Simulation summary

Within r2SCAN+rVV10, the reaction O-H* + In(acac)3 → O-In(acac)2* + Hacac (first ligand exchange) on amorphous InGaZnO4 with 6.9 OH per nm² (1.16 nm² cell) (remark: crowded by its periodic images; one patch of a glass that a learned potential made) is found to have a Bader charge of the reacting H atom at the transition state of 0.66 e and a Bader charge of the reacting In atom at the transition state of 2.06 e.
Within rev-vdW-DF2//r2SCAN+rVV10, RuO4 adsorbed on a full inhibitor layer of trichloro(propyl)silane (bound by Si(nPr)Cl3 → SiC3H7Cl* + 2 Cl*; 1.3 per nm²) on bare Ru(0001) slab (1.57 nm² cell) (remark: not checked against measurements) is found to have a molecular adsorption energy (negative if bound) of -4.09 eV.
Within r2SCAN+rVV10, the reaction O-SiH2I* + NH2 → O-SiHI* + NH3 (hydrogen abstraction by a radical; following O-H* + SiH2I2 → O-SiH2I* + HI; the grafted Si is bonded to one O of the surface) on α-cristobalite SiO2(101) with 4.9 single silanols per nm² (1.63 nm² cell) is found to have a N-H distance at the transition state (a bond that the reaction forms) of 1.64 Å, a Si-H distance at the transition state (a bond that the reaction breaks) of 1.54 Å and a lower bound on the transition state's imaginary frequency of 308 cm-1.